DFT results

Calculations on Cu (Fd-3m) with rev-vdW-DF2 (remark: doubtful: it includes the strain energy of another functional's geometry) yield a structural energy difference ΔE relative to the hcp phase of 160.9 meV/atom.
With PET-OMat-S (machine-learned potential), we obtain for fcc Zr a structural energy difference ΔE relative to the hcp phase of 33.37 meV/atom.
Calculations on Cd (R-3m, no. 166) with r2SCAN+D3(BJ) (remark: doubtful: it includes the strain energy of another functional's geometry) yield a structural energy difference ΔE relative to the hcp phase of 26.21 meV/atom.
Calculations on β-Be with r2SCAN (remark: doubtful: it includes the strain energy of another functional's geometry) yield a structural energy difference ΔE relative to the hcp phase of 93.49 meV/atom.
With PBE, we obtain for face-centered cubic Ru (remark: doubtful: it includes the strain energy of another functional's geometry) a structural energy difference ΔE relative to the hcp phase of 120.9 meV/atom.
Calculations on bcc Fe (Im-3m) (started as bcc) with LDA (remark: doubtful: it includes the strain energy of another functional's geometry) yield a structural energy difference ΔE relative to the hcp phase of 128.2 meV/atom.
Calculations on Co (Fm-3m, no. 225) with MEAM (force field) yield a structural energy difference ΔE relative to the hcp phase of 3.62 meV/atom.
With LDA+SOC, we obtain for Hf (Fm-3m, no. 225) (remark: doubtful: it includes the strain energy of another functional's geometry) a structural energy difference ΔE relative to the hcp phase of 66.93 meV/atom.